formula & space group & functional & E_form [eV/atom] \\
\hline
BaPt₂O₄ & I4₁/a & r²SCAN & -1.38 \\
Ta12Sn3Sb & Pmmm & r²SCAN & -0.11 \\